First-principles data

compound  case  method  Zr-Br distance (center to ligand) [Å]  Br-Zr-Br angle [degrees]
gaseous ZrBr2  name: zirconium dibromide  ωB97X-D3(BJ)  2.495  148